When BaSrO2 [P-3m1, no. 164] (2 + 2 superlattice) is calculated with HSE, the bulk modulus is 81 GPa.

When RhLi2Ga [P21/m, no. 11] is calculated with r²SCAN, the mean distance from Li to its 11 nearest neighbours is 2.702 Å.

When ZnGePSb [Cc] is calculated with MACE-MPA-0 (machine-learned potential), the bulk modulus is 61 GPa.

We ran OFR2 on a two-dimensional crystal of Co2AsTe2 (two layers, turned 180°, Te over Co) and found that its theoretical band gap is 0.00 eV.

We ran MACE-MPA-0+D3(BJ) (machine-learned potential) on HfTiFe3As2 [R3m, no. 160] (2 + 2 superlattice) and found that its volume is 13.4 Å³/atom.

We ran PBEsol+DMFT on TaRh [P4/mmm, no. 123] and found that its theoretical band gap is 0.00 eV. Experiment gives TaRh (phase not stated) a band gap of 0 eV (a metal, no gap).

We ran HSE on Ag2Au [P-3m1, no. 164] and found that its theoretical band gap is 0.00 eV.

We ran EAM (force field) on Mg4PdPtCu6 [R-3m, no. 166] (1 + 1 superlattice) (remark: doubtful: it relaxed to a cell whose proportions differ from the given one's by over 8%) and found that its bulk modulus is 105 GPa.